HSE06 run on alpha-Al2O3 (space group R-3c), Mg on Al's site next to N on O's site, in its lowest form at each charge (remark: the supercell may bias an open shell's anisotropy; not checked against measurements) finished: change in defect formation energy at -1.5% volumetric strain under hydrostatic deformation, charge state +1, Fermi level at the VBM = 206 meV, change in defect formation energy at +1.5% volumetric strain under hydrostatic deformation, charge state +1, Fermi level at the VBM = -207 meV, strain-induced shift in formation energy under -2% in-plane biaxial strain on (001), q = +1, EF = E_VBM = 560 meV, strain-induced shift in formation energy under +2% in-plane biaxial strain on (001), q = +1, EF = E_VBM = -400 meV, change in defect formation energy at -1% strain under uniaxial stress along [100] for charge state +1, most favorable orientation, Fermi level at the VBM = 79 meV, change in defect formation energy at +1% strain under uniaxial stress along [100] for charge state +1, most favorable orientation, Fermi level at the VBM = -99 meV
HSE06 on r2SCAN geometries run on cubic ZnS (space group F-43m, #216), N_S at the S core of the 30° Shockley partial dislocation, Burgers vector 1/6⟨112⟩, line along ⟨110⟩, glide plane (111), core structure: glide set, unreconstructed, one defect per 15.2 Å of line (remark: the same calculation in r2SCAN missed its lab check in Si) finished: defect–dislocation binding energy for q = 0, positive for attraction = 1.43 eV
ωB97M-V//ωB97X-D3(BJ) run on Co(tmeda)Cl₂ + O → Co(CH₃N(CH₂)CH₂CH₂N(CH₃)CH₃)Cl₂ + OH in the gas phase, tmeda: tetramethylethylenediamine (remark: this method missed its lab check on transition metals' reaction enthalpies; spin-contaminated) finished: H(products) − H(reactants) at 298 K = -64.9 kJ mol⁻¹, ΔG_rxn (100 °C, 1 bar) = -71.1 kJ mol⁻¹, ΔG_rxn (200 °C, 1 bar) = -73.0 kJ mol⁻¹, ΔG_rxn (300 °C, 1 bar) = -75.1 kJ mol⁻¹, ΔG_rxn (400 °C, 1 bar) = -77.1 kJ mol⁻¹
optB88-vdW//rev-vdW-DF2 run on the reaction SiH2I2* → SiH2I* + I* on Si-terminated tetragonal MoSi2(112) precovered with 3.6 (Cp) per nm², 1.65 nm² cell (remark: the same calculation in rev-vdW-DF2 missed its lab check on clean surfaces' barriers; the layer rearranges into a higher form than its reference, and a lower one may exist; the search may have missed a lower arrangement of the layer; the clean surface's cell may differ in width) finished: transition-state destabilisation relative to the clean surface, both energies referenced to the gas (positive = less stable) = 1.03 eV
LAK on r2SCAN geometries run on a-InGaZnO₄, O atom (bonded to 1 In, 1 Ga and 1 Zn; 3.35 Å from the defect) at an O vacancy with one H 2.1 Å away (charge -1; as H on metal; the missing O was bonded to 1 Ga and 2 Zn; the metals nearest to the vacant site are Zn at 1.4 Å, Ga at 1.6 Å, Zn at 2.8 Å, Zn at 3.4 Å and Zn at 3.6 Å) (remark: such values missed their lab check; a learned potential made the glass; metals trap two of the electrons, and in HSE06 such forms are almost never as stable as charge +1) finished: ¹⁷O C_Q = 4.26 MHz
RPBE on r2SCAN geometries run on tetragonal Ru₂Al₃ (space group I4/mmm, #139), K impurity, rich limits set by the pure elements or spontaneous vacancies, ignoring other compounds (remark: the same calculation in r2SCAN missed its lab check; this route is in doubt) finished: activation energy for Al-vacancy-mediated diffusion at equilibrium under Ru-rich conditions, referenced to the most stable site = 2.65 eV, Q (V_Al mechanism, equilibrium, Al-rich, from the most stable site) = 5.49 eV
r2SCAN with semicore states run on non-crystalline Ga-Zn oxide of metal composition Ga:Zn = 1:1, O atom (bonded to 3 Zn at 1.89 to 1.91 Å), defect-free, quenched sample 3 (remark: such values missed their lab check; a learned potential made the glass) finished: ¹⁷O C_Q = 5.20 MHz
harmonic transition-state theory on rev-vdW-DF2 run on HCN* → CH* + N* on Al/Cu-terminated θ-CuAl₂(101) (remark: this method missed its lab check on barriers; the surface itself rearranges) finished: 200 °C forward rate constant, log10(k/s⁻¹) = 3.5, 300 °C forward rate constant, log10(k/s⁻¹) = 5.2, 400 °C forward rate constant, log10(k/s⁻¹) = 6.4, log10 kb (s⁻¹ per site, unit coverages) at 300 °C = 0.5, log10 of the reactive sticking probability at 300 °C = 0.0